isolated Sn adatom on Ag(111), not reacted with the substrate / r2SCAN+rVV10 (remark: this method missed its lab check) / energy gain on adsorption of an isolated atom, E(slab) + E(free atom) − E(adatom/slab): 2.96 eV
a single Mn adatom on Cu(100), unreacted with the surface / GGA-PBEsol (remark: the same calculation in r2SCAN+rVV10 missed its lab check) / energy gain on adsorption of an isolated atom, E(slab) + E(free atom) − E(adatom/slab): 3.04 eV
a single Re adatom on Rh(111), unreacted with the surface / r2SCAN+rVV10 (remark: this method missed its lab check; the slab's magnetism may be an artefact) / energy gain on adsorption of an isolated atom, E(slab) + E(free atom) − E(adatom/slab): 5.20 eV
individual tin adatom on the surface of monolayer 1T-SnS2, not reacted with the substrate / GGA-PBEsol (remark: the same calculation in r2SCAN+rVV10 missed its lab check; the program warned about an electronic state) / energy gain on adsorption of an isolated atom, E(slab) + E(free atom) − E(adatom/slab): 2.93 eV
isolated niobium atom adsorbed on pristine monoclinic HfO2(-111), not reacted with the substrate / GGA-PBEsol (remark: the same calculation in r2SCAN+rVV10 missed its lab check; rests on an intact structure that is metastable against reacting with the surface; the program warned about an electronic state) / energy gain on adsorption of an isolated atom, E(slab) + E(free atom) − E(adatom/slab): 3.11 eV
lone rhenium adatom on otherwise adsorbate-free β-Mo2N(001), not reacted with the substrate / RPBE (remark: the same calculation in r2SCAN+rVV10 missed its lab check; rests on an intact structure that is metastable against reacting with the surface) / energy gain on adsorption of an isolated atom, E(slab) + E(free atom) − E(adatom/slab): 4.29 eV
single Co adatom on bare hexagonal La2O3(0001), not reacted with the substrate / r2SCAN+rVV10 (remark: this method missed its lab check) / energy gain on adsorption of an isolated atom, E(slab) + E(free atom) − E(adatom/slab): 1.77 eV
individual magnesium adatom on the surface of monolayer 1T-HfS2, not reacted with the substrate / GGA-PBEsol (remark: the same calculation in r2SCAN+rVV10 missed its lab check) / energy gain on adsorption of an isolated atom, E(slab) + E(free atom) − E(adatom/slab): 1.75 eV
isolated Cu adatom on TiN(111) with F adsorbed at full coverage on the would-be N sites of the next layer, not reacted with the substrate / GGA-PBEsol (remark: the same calculation in r2SCAN+rVV10 missed its lab check; the intact adatom is only metastable; an idealized termination) / energy gain on adsorption of an isolated atom, E(slab) + E(free atom) − E(adatom/slab): 0.16 eV
a single Sb adatom on bare β-Si3N4(0001), unreacted with the surface / GGA-PBEsol (remark: the same calculation in r2SCAN+rVV10 missed its lab check; the surface is metastable, as it has a lower form) / energy gain on adsorption of an isolated atom, E(slab) + E(free atom) − E(adatom/slab): 3.31 eV